PBEsol gives a (221)-oriented surface of cubic MgNiIrIn (F-43m) (no spin) a specific surface energy of 1.57 J/m2.
r2SCAN predicts that a (331)-oriented surface of orthorhombic Sr7Ge2S6 (Fmm2) has a specific surface energy of 0.47 J/m2.
r2SCAN predicts that a (001)-oriented surface of tetragonal CuHgZnScTe4 (I-4) has a specific surface energy of 0.27 J/m2.
r2SCAN+U+rVV10 gives a (100)-oriented surface of monoclinic Cu2Ti5O12 (P21/c) a specific surface energy of 0.78 J/m2.
r2SCAN+rVV10 gives a (11-20)-oriented surface of trigonal AgSO3 (P321) a specific surface energy of 0.34 J/m2.
r2SCAN gives a (100)-oriented surface of monoclinic ScAl7O12 (Pc) (another cut) a specific surface energy of 1.71 J/m2.
r2SCAN predicts that the (001) surface of La8PdTa6MoO32 (P1) (remark: may be polar) has a specific surface energy of 1.13 J/m2.
r2SCAN predicts that the (211) surface of inverse trirutile Cr2WO6 (P42/mnm) has a specific surface energy of 1.49 J/m2.